{"formula": "ordered Mg₀.₅Cd₀.₅Te", "sg": "P1, #1", "case": "silver replacing cadmium (Ag_Cd) (site 1 of 2), 1 in 8", "xc": "r2SCAN meta-GGA", "lattice constant a [Å]": 4.593, "lattice constant b [Å]": 7.956, "lattice constant c [Å]": 7.942, "mean distance from the doped site to its 4 nearest neighbours [Å]": 2.788, "change in volume per atom [%]": -0.611}
{"formula": "ordered Cs₀.₅Na₀.₅C", "sg": "Pbcm, #57", "case": "silicon replacing carbon (Si_C) (5-fold site), 1 in 16", "xc": "DFT (PBEsol)", "calculated widest gap near the Fermi level [eV]": 2.356, "calculated gap between filled and empty levels [eV]": 2.356}
{"formula": "Al7NAs6", "sg": "R3", "xc": "revM06", "calculated widest gap near the Fermi level [eV]": 3.664, "calculated gap between filled and empty levels [eV]": 3.664}
{"formula": "Ta2PdS6", "sg": "C2/m", "case": "Zr substituting for Ta, 1 in 6", "xc": "HSE06+D3(BJ)", "density of states within about 0.4 eV of the Fermi level [states/eV per atom]": 0.137}
{"formula": "Mg₃Sc₃Rh₂", "sg": "P-62m, #189", "case": "neutral vacancy on the scandium sublattice (V_Sc), 24-atom cell, from the pure elements", "xc": "DFT (PBEsol)", "formation energy [eV]": 2.78}
{"formula": "Ga3PAs2", "sg": "Cc", "case": "(010) surface, 17.8 Å film", "xc": "TASK", "electron affinity [eV]": 3.55}
{"formula": "Pd2Te", "sg": "I4/mmm", "case": "(001) surface, 12.3 Å film", "xc": "r2SCAN meta-GGA", "surface energy [J/m2]": 1.14}
{"formula": "RbY₂TlS₄ (11-20)", "sg": "P-6m2, #187", "case": "6.0 Å film", "xc": "HSE06 hybrid DFT", "calculated band gap [eV]": 2.77}
{"formula": "Ca3ScCoO6", "sg": "R-3c", "case": "Ir substituting for Co, 1 in 4", "xc": "DFT-LDA", "remark": "doubtful: it includes the strain energy of another functional's geometry", "substitution energy [eV]": 1.73}
{"formula": "Ca₃La₂", "sg": "R-3m, #166", "xc": "DFT (PBEsol)", "formation energy [eV/atom]": 0.03}
{"formula": "MnRuIrGe (110)", "sg": "F-43m, #216", "case": "8.5 Å film", "xc": "DFT (PBEsol)", "surface energy [J/m2]": 1.89}
{"formula": "L12 Ni₃Si", "case": "gold replacing silicon (Au_Si), 1 in 8", "xc": "HSE06 hybrid DFT", "substitution energy [eV]": 3.49}